alpha-mercury (202̄5) in R3̄m, No. 166; r²SCAN+rVV10; surface formation energy: 0.52 J/m²
orthorhombic YRhO₃ (1 1 1) in Pnma, No. 62; PBEsol (remark: may be polar); surface formation energy: 1.85 J/m²
Mn2FeWO6 in R3, (0001) surface; r2SCAN; surface formation energy: 0.64 J/m²
Ag2ZnSnS4 in I-4, (213) surface; r2SCAN (remark: may be polar); surface formation energy: 0.54 J/m²
rhombohedral In₆SnBr₈ (0001) in R3̄, No. 148; r²SCAN+rVV10; surface formation energy: 0.14 J/m²
cubic Ga₃AlP₄ (3 1 0) in P4̄3m, No. 215; r²SCAN+rVV10; surface formation energy: 1.32 J/m²
tetragonal CaNiBN (0 0 1) in P4/nmm, No. 129, NM calculation; r2SCAN; surface formation energy: 0.78 J/m²
LaNiBN in P4/nmm, (001) surface, no spin; r2SCAN; surface formation energy: 0.97 J/m²
Ruddlesden-Popper Sr₃Fe₂O₆ (0 0 1); r2SCAN; surface formation energy: 0.74 J/m²
Ag5In2 in Cccm, (130) surface; r2SCAN; surface formation energy: 0.79 J/m²
double perovskite Sr₂CaUO₆ (0 1 1); r2SCAN; surface formation energy: 1.09 J/m²
monoclinic Tc₃CoRu₉ (1 0 4̄) in Pm, No. 6; r2SCAN; surface formation energy: 2.49 J/m²
monoclinic TlFeSe₂ (0 0 1) in C2/m, No. 12; r2SCAN; surface formation energy: 0.10 J/m²
trigonal HgBiSb (011̄1) in P3m1, No. 156; r²SCAN+rVV10; surface formation energy: 0.45 J/m²
tetragonal Mg₆AuIn₃ (1 0 5) in P4/mmm, No. 123; r2SCAN; surface formation energy: 0.57 J/m²
orthorhombic Ti₃AsN (1 3 1) in Cmcm, No. 63; PBEsol; surface formation energy: 1.94 J/m²
monoclinic Li₂Sn₂S₃ (1 1 0) in C2/m, No. 12; r²SCAN+rVV10; surface formation energy: 0.34 J/m²
rhombohedral Ti₆VO₁₂ (101̄0) in R3̄, No. 148; r2SCAN; surface formation energy: 1.12 J/m²
triclinic potassium orthostannate (K₄SnO₄) in P1̄, No. 2, (1 0 1) surface plane; r2SCAN; surface formation energy: 0.36 J/m²
cubic Gd₂HgS₄ (3 1 1) in Fd3̄m, No. 227; r2SCAN; surface formation energy: 0.62 J/m²
TaIr2Zn in I4/mmm, (112) surface; r2SCAN; surface formation energy: 2.27 J/m²
orthorhombic HfMoTc (0 1 0) in Imma, No. 74; r2SCAN; surface formation energy: 2.81 J/m²
tetragonal ScVGe (0 0 1) in I4/mmm, No. 139; PBEsol; surface formation energy: 1.06 J/m²
rhombohedral Nd₂Au₂Zn₁₅ (0001) in R3̄m, No. 166; r2SCAN; surface formation energy: 1.09 J/m²